Ca2Pd4SiGeP2 (space group Amm2)
functional: SevenNet-0 (machine-learned potential)
K0: 96 GPa

Zr4O2SbS (space group P-6m2)
functional: SevenNet-0 (machine-learned potential)
K0: 145 GPa

TiIrGa5 (space group P4/mmm)
functional: DFT (PBEsol)
K0: 123 GPa

ZrSi3C4 (space group Amm2)
functional: GFN1-xTB (tight binding)
K0: 173 GPa

Tl4GeSb2Te (space group I-42m)
functional: PET-MAD-S 1.6 (machine-learned potential)
K0: 39 GPa

TiHf2O6 (space group P-31m)
functional: SevenNet-0 (machine-learned potential)
K0: 201 GPa

Sb3AsS2Se4 (space group Cm)
functional: PET-OMat-S+D3(BJ) (machine-learned potential)
K0: 35 GPa

GaB5P6 (space group P31m)
functional: PET-MAD-S 1.6 (machine-learned potential)
K0: 152 GPa

MgZnY4O8 (space group F-43m)
functional: MACE-MPA-0 (machine-learned potential)
K0: 127 GPa

ZnAgCl3 (space group P-31m)
functional: DFT (PBEsol)
K0: 27 GPa

Sc5C (space group R-3m)
functional: PET-OMAD-S (machine-learned potential)
K0: 58 GPa

GaBAsSb (space group Cc)
functional: PET-OMAD-S (machine-learned potential)
K0: 81 GPa